NbLi₂Se₂ (#42) / AM05 (remark: doubtful: it includes the strain energy of another functional's geometry) / energy relative to the P-4m2 order with 67% unlike pairs: -81.97 meV/atom